Crystal, Case, Method, Remark, Bader effective charge of the reacting Al atom at the reaction's saddle point [e], Bader effective charge of the reacting Cl atom at the reaction's saddle point [e]
"AlN(10-10) with all top-layer Al and N atoms singly terminated by OH and H, respectively", "etch step *Al + *OH + HCl(g) + H2O(g) → *Al-Cl + H2O(g) + H2O(g) (HCl turning OH into H2O, with H2O as the proton's relay), 0.93 nm² slab model", r²SCAN+rVV10, "the saddle covers only a later part of the step; the surface is metastable, as it has a lower form; charges from the smooth valence density", 2.42, -0.82